Simulation summary

compound, space group, case, functional, result
Re2SSe2Te, P-1, "Cr substituting for Re (next to 3 Re, 1 S, 3 Se and 2 Te), 1 in 12", rVV10, substitution energy E_sub -0.12 eV
D019 Ti3In, P63/mmc, "Ga substituting for In, 1 in 6", DFT-r2SCAN, density of states N(E) averaged over approximately EF ± 0.4 eV 1.101 states/eV per atom